{"compound": "LaBiO4", "space_group": "P2/c", "system": "(11-1) surface", "method": "HSE06, as a correction to r2SCAN+rVV10", "remark": "about 0.3 eV less on a face of like energy", "IP (HSE06) [eV]": 7.83, "hybrid-functional (HSE06) electron affinity at the most stable facet [eV]": 5.25}
{"compound": "GaAlGe₂Se₂(0001) slab", "space_group": "R3m, No. 160", "system": "against: TiO2", "method": "HSE06, as a correction to r2SCAN+rVV10", "remark": "from the mean of two unlike faces", "IP (HSE06) [eV]": 5.04, "HSE06 electron affinity [eV]": 3.76}
{"compound": "M'-YTaO₄(010) slab", "system": "against: SiC", "method": "HSE06, as a correction to r2SCAN", "IP (HSE06) [eV]": 8.68, "HSE06 electron affinity [eV]": 2.99}
{"compound": "LuMgAlO₄ (lutetium magnesium aluminum oxide)", "space_group": "Pnma, No. 62", "system": "(101)-oriented surface, against: GaN", "method": "HSE06, as a correction to r2SCAN", "IP (HSE06) [eV]": 7.39, "HSE06 electron affinity [eV]": 1.87}